DFT results

rVV10 run on Hf2ZrS4Te2 (C2/m) finished: formation energy per atom = -1.37 eV atom⁻¹